According to LDA, PbSi<sub>3</sub>C<sub>2</sub>Ge<sub>2</sub> (space group No. 156) has a density of states within about 0.2 eV of the Fermi energy of 0.144 states/eV per atom.
At the r2SCAN level, TiW (space group No. 65) (applied [010]–[100] shear of +3.6%) shows a density of states within about 0.2 eV of the Fermi energy of 1.272 states/eV per atom and an average Fermi velocity of 4.241 10⁵ m/s.
At the r2SCAN level, AgIn (space group P3m1) (+0.8% uniaxial strain along [0001]) (remark: doubtful) shows a density of states within about 0.2 eV of the Fermi energy of 0.303 states/eV per atom.
According to WC, CsCl-type nickel monoaluminide (-1% axial strain in the [110] direction) has a density of states within about 0.2 eV of the Fermi energy of 0.421 states/eV per atom and an average Fermi velocity of 6.953 10⁵ m/s.
At the r2SCAN level, FeCoPd<sub>2</sub> (space group No. 225) (using the FeCoMn<sub>2</sub> cell parameters) shows a density of states within about 0.2 eV of the Fermi energy of 0.639 states/eV per atom, an average Fermi velocity of 4.514 10⁵ m/s, an electron spin polarization in an energy window around E<sub>F</sub> of -74.27 % and a highest spin moment of any atom of 3.173 μ_B.
At the PBE level, half-Heusler LiInGe (remark: doubtful) shows a density of states within about 0.2 eV of the Fermi energy of 0.039 states/eV per atom.
According to PBE, BaMo<sub>2</sub>As<sub>2</sub> (space group No. 139) has a density of states within about 0.2 eV of the Fermi energy of 0.660 states/eV per atom.
According to PBE, gamma-nickel has a density of states within about 0.2 eV of the Fermi energy of 1.658 states/eV per atom, an average Fermi velocity of 2.870 10⁵ m/s, an electron spin polarization in an energy window around E<sub>F</sub> of -79.17 % and a highest spin moment of any atom of 0.721 μ_B. When it is measured, the ordered moment is 0.6 μB (fcc, for Ni, 0 K, neutron diffraction).
At the WC level, TaNbCN (space group No. 156) shows a density of states within about 0.2 eV of the Fermi energy of 0.396 states/eV per atom and an average Fermi velocity of 4.618 10⁵ m/s.
At the PBE level, CsCl-type ruthenium monosilicide (-2% axial strain in the [110] direction) (remark: doubtful) shows a density of states within about 0.2 eV of the Fermi energy of 0.129 states/eV per atom.
According to MS2, face-centered cubic lithium metal has a density of states within about 0.2 eV of the Fermi energy of 0.477 states/eV per atom and an average Fermi velocity of 8.197 10⁵ m/s.
According to WC, CdZnTe<sub>2</sub> (space group No. 166) has a density of states within about 0.2 eV of the Fermi energy of 0.490 states/eV per atom and an average Fermi velocity of 5.348 10⁵ m/s.
At the WC level, a nanosheet of TaSe<sub>2</sub> (tantalum diselenide) (ε<sub>xx</sub> = +3%, other strain components zero, x ∥ shortest lattice vector) shows a density of states within about 0.2 eV of the Fermi energy of 0.791 states/eV per atom.
According to PBE, WOS (space group No. 65) (+2% axial strain in the [100] direction) has a density of states within about 0.2 eV of the Fermi energy of 0.325 states/eV per atom, an energy difference ΔE with respect to the unstrained lattice of 6.654 meV atom⁻¹ and an axial stress under uniaxial loading (tensile positive) of 7.388 GPa.
According to PBEsol, Ta<sub>2</sub>W<sub>3</sub>CN<sub>4</sub> (space group No. 38) (+0.5% axial strain in the [001] direction) has a density of states within about 0.2 eV of the Fermi energy of 0.328 states/eV per atom, an energy difference ΔE with respect to the unstrained lattice of 0.480 meV atom⁻¹ and an axial stress under uniaxial loading (tensile positive) of 2.997 GPa.
According to RPBE, Pt2Si3 (space group P63/mmc) (+0.8% biaxial strain in the (0001) plane) has a density of states within about 0.2 eV of the Fermi energy of 0.316 states/eV per atom, an energy difference ΔE with respect to the unstrained lattice of 1.961 meV atom⁻¹ and a mean in-plane stress (negative in compression) of 2.389 GPa.
According to r2SCAN+rVV10, HfTe2 (space group P-3m1) (-4.5% uniaxial strain along [1-100], other dimensions held) has a density of states within about 0.2 eV of the Fermi energy of 0.210 states/eV per atom, an average Fermi velocity of 4.882 10⁵ m/s, an energy difference ΔE with respect to the unstrained lattice of 17.92 meV atom⁻¹ and an axial stress under uniaxial loading (tensile positive) of -4.101 GPa.
At the LDA level, Mo<sub>3</sub>Mn<sub>3</sub>IrPt (space group No. 6) shows a density of states within about 0.2 eV of the Fermi energy of 1.174 states/eV per atom.
At the PBEsol level, NiSi<sub>2</sub> (nickel disilicide) (space group No. 225) shows a density of states within about 0.2 eV of the Fermi energy of 0.298 states/eV per atom, an average Fermi velocity of 6.648 10⁵ m/s, a polycrystalline shear modulus in the Voigt-Reuss-Hill approximation of 52.24 GPa, a VRH Young's modulus of 141.2 GPa, an elastic stiffness constant C<sub>11</sub> of 198.6 GPa and an elastic stiffness constant C<sub>12</sub> of 138.7 GPa.
At the PBE level, Ni<sub>2</sub>AuIn<sub>3</sub> (space group No. 65) (-1% axial strain in the [010] direction) shows a density of states within about 0.2 eV of the Fermi energy of 0.513 states/eV per atom, an energy difference ΔE with respect to the unstrained lattice of 0.572 meV atom⁻¹ and an axial stress under uniaxial loading (tensile positive) of -0.957 GPa.
According to PBE, PdCo<sub>3</sub> (space group No. 166) (biaxially strained by -2.25% in the (0001) plane) has a density of states within about 0.2 eV of the Fermi energy of 1.115 states/eV per atom, an average Fermi velocity of 3.034 10⁵ m/s, an electron spin polarization in an energy window around E<sub>F</sub> of -69.95 %, a highest spin moment of any atom of 1.750 μ_B and a mean in-plane stress (negative in compression) of -10.33 GPa.
According to r2SCAN, TaNbS<sub>5</sub> (space group No. 107) has a density of states within about 0.2 eV of the Fermi energy of 0.418 states/eV per atom.
At the rev-vdW-DF2 level, Ca<sub>2</sub>LaCP (space group No. 99) shows a density of states within about 0.2 eV of the Fermi energy of 0.083 states/eV per atom.
At the PBE level, Ni2TeSe (space group P-6m2) shows a density of states within about 0.2 eV of the Fermi energy of 0.649 states/eV per atom and an average Fermi velocity of 4.128 10⁵ m/s.
According to WC, Cr<sub>6</sub>SiAs (space group No. 200) (remark: doubtful) has a density of states within about 0.2 eV of the Fermi energy of 0.728 states/eV per atom.
According to PBE, HfZr<sub>3</sub>Si<sub>2</sub>Ge<sub>2</sub> (space group No. 6) has a density of states within about 0.2 eV of the Fermi energy of 0.230 states/eV per atom.
According to LAK, EuO (europium monoxide) (space group No. 225) (+1% [111] uniaxial strain, lateral dimensions fixed) (remark: doubtful) has a density of states within about 0.2 eV of the Fermi energy of 0.414 states/eV per atom and an electron spin polarization in an energy window around E<sub>F</sub> of 90.86 %.
According to r2SCAN, LiRuGa<sub>2</sub> (space group No. 225) has a density of states within about 0.2 eV of the Fermi energy of 0.407 states/eV per atom and an average Fermi velocity of 7.254 10⁵ m/s.
According to MS2, Ir<sub>3</sub>ZnN (space group No. 221) has a density of states within about 0.2 eV of the Fermi energy of 0.769 states/eV per atom.
According to PBE+D3(BJ), WPI (space group No. 187) (using the WPBr cell parameters) has a density of states within about 0.2 eV of the Fermi energy of 0.559 states/eV per atom.
According to PBE, HfMo<sub>2</sub>Cr (space group No. 10) has a density of states within about 0.2 eV of the Fermi energy of 0.899 states/eV per atom and an average Fermi velocity of 4.217 10⁵ m/s.
According to optB88-vdW, TaNbTe<sub>4</sub> (space group No. 187) (biaxially strained by -1% in the (0001) plane) has a density of states within about 0.2 eV of the Fermi energy of 0.977 states/eV per atom.